Calculated properties

Crystal & Space group & System & Theory & Remark & Dissociative adsorption barrier of gas-phase H2S (r2SCAN) [eV] \\
\hline
Hf3Pd4P3 & Pnma & (001)-oriented surface & DFT-r2SCAN & on (001), with the saddle 0.95 eV below the gas & 0.00 \\